[DFT-PBEsol] L10 FePt: electronic DOS in a window of about ±0.2 eV centered on the Fermi energy = 0.642 states/eV per atom, mean carrier speed at the Fermi energy = 5.045 10⁵ m/s, electron spin polarization in an energy window around E_F = -35.64 %, isotropic shear modulus μ (Hill approximation) = 109.2 GPa, Young's modulus E in the Hill approximation = 283.3 GPa, elastic stiffness c11 = 437.7 GPa
[DFT-HSE06] zinc-blende SrO: isotropic shear modulus μ (Hill approximation) = 16.15 GPa, Young's modulus E in the Hill approximation = 44.77 GPa, ΔE relative to the B1 phase = 173.2 meV atom⁻¹, polycrystalline shear wave velocity = 2.025 km s⁻¹, Debye temperature Θ_D from the average sound velocity = 243.7 K; vs measured: SrO (cubic, Fm-3m): Young's modulus = 143 GPa (293 K, polycrystal average from single-crystal data); SrO (rock salt, Fm-3m): shear modulus = 58.72 GPa (single crystal, 300 K, Hill average from single-crystal constants, ultrasonic pulse), transverse speed of sound = 3.435 km/s (single crystal, 298 K, Hill average from single-crystal constants, ultrasonic pulse), Debye temperature = 437.8 K (298 K, from elastic constants, Hill average of single-crystal elastic constants, ultrasonic pulse)
[v2-sregTM] AgAlO2 (space group Pna2_1): computed lowest direct bandgap = 1.161 eV
[rVV10] TaPtS3Se (space group P3m1): electronic DOS in a window of about ±0.2 eV centered on the Fermi energy = 0.383 states/eV per atom, isotropic shear modulus μ (Hill approximation) = 28.39 GPa, Young's modulus E in the Hill approximation = 71.09 GPa, elastic stiffness c11 = 152.3 GPa, elastic stiffness c12 = 42.80 GPa, elastic stiffness c13 = 21.96 GPa